Nb2 Pd3 Se8 (space group Pbam), palladium on the niobium site (Pd_Nb) | r2SCAN with HSE06 band edges | (0/+) charge transition level above the VBM: 0.18 eV | (0/+) charge transition level below the CBM: 0.83 eV | (−/0) charge transition level above the VBM: 0.73 eV | (−/0) charge transition level below the CBM: 0.28 eV